DFT results

Compound	Case	Theory	As–F interatomic distance (central atom to ligand) [Å]	d(As–Br) [Å]	θ(Br–As–F) [deg]	F-As-F bond angle [deg]
gaseous AsF2Br	name: bromodifluoroarsine	ωB97X-D3(BJ)	1.724	2.306	98	95